Formula & Symmetry & System & Method & Remark & Result & observed \\
\hline
ScYO$_3$ & No. 156 & - & PBE0 & - & computed band gap 6.13 eV & ScYO3 (phase not stated): band gap = 5.8 eV (film, co-sputtered on Ge) \\
GaAs & - & freestanding sheet & PBE+D3 & doubtful & workfunction 5.26 eV & - \\
beta-Si3N4 & P63/m & - & GGA-PBEsol & - & a 7.648 Å; c-axis lattice parameter 2.919 Å; theoretical density 3.151 g/cm³; mean nearest-neighbour distance 1.741 Å; distance from silicon to the closest atom in its first coordination shell 1.738 Å; longest center-to-vertex distance in the Si coordination polyhedron 1.746 Å & a = 7.606, c = 2.909 Å (β), density = 3.187 g/cm³ (β, theoretical density from lattice) \\
InGaSe2 & P4/mmm & - & LDA & - & elastic tensor component C$_{13}$ 41.96 GPa; elastic tensor component C$_{33}$ 123.5 GPa; elastic tensor component C$_{44}$ 20.24 GPa; Poisson's ratio (Hill) 0.330; v$_L$ (polycrystal) 3.991 km s⁻¹; transverse elastic wave velocity in the polycrystal 2.011 km s⁻¹ & - \\
BiSbO$_4$ & No. 65 & +1.6% biaxial strain in (001), no Poisson relaxation & HSE06@PBE & - & computed band gap 1.90 eV & - \\
BaBF$_4$I & No. 216 & keeping the SrBF$_4$I lattice & GGA-PBE & - & mean nearest-neighbour distance 1.969 Å; average Ba-site bond length (16 nearest neighbors) 3.410 Å & - \\
Sr7CaTi8O24 & Pm-3m & +0.5% biaxial strain in the (111) plane & GGA-PBE & doubtful & directional harmonic mean hole mass ⟨1/m$_h$*⟩⁻¹ 1.184 m₀ & - \\
HgZn$_2$Sn$_3$P$_6$ & No. 115 & - & GGA-PBE & - & a 4.085 Å; c-axis lattice parameter 17.41 Å; theoretical density 4.989 g/cm³; mean nearest-neighbour distance 2.481 Å; distance from zinc to the closest atom in its first coordination shell 2.405 Å; longest center-to-vertex distance in the Zn coordination polyhedron 2.406 Å & - \\
PtPdGeSi & No. 31 & - & rev-vdW-DF2 & - & electronic density of states at the Fermi level N(E$_F$) 0.288 states/eV per atom & - \\
RbBiO$_3$ & No. 221 & - & PET-OMat-S (machine-learned potential) & - & v$_L$ (polycrystal) 4.910 km s⁻¹; transverse elastic wave velocity in the polycrystal 3.038 km s⁻¹; Debye temperature Θ$_D$ from the average sound velocity 393.1 K & - \\
ordered Zr$_{0.5}$Ti$_{0.5}$N & No. 123 & at a pressure of 1.5 GPa & GGA-PBE & - & volume 10.9 Å3/atom & - \\
SrCaTi2O6 & Imm2 & - & rSCAN & - & computed band gap 2.56 eV & - \\
SnGeSi & No. 8 & biaxial ε$_∥$ = +1.6%, (100) plane & GGA-PBE & - & average DOS within approximately ±0.4 eV of the Fermi level 0.137 states/eV per atom; E$_{strained}$ − E$_{unstrained}$ 4.212 meV per atom; mean in-plane stress σ$_∥$ (positive = tensile) 1.645 GPa & - \\
half-Heusler YNiBi & No. 216 & - & BLYP & - & bulk elastic modulus 79 GPa & - \\
Mn$_2$Co$_2$Ta$_2$O$_9$ & No. 165 & - & r²SCAN & - & highest spin magnetic moment among all atomic sites 4.530 Bohr magnetons & - \\
zinc-blende ZnS & No. 216 & -2% [111] uniaxial strain & GW (G₀W₀@PBE) & - & computed direct gap E$_g$,dir 3.285 eV & unstrained ZnS (zinc blende, F-43m): band gap = 3.68 eV (direct, bulk) \\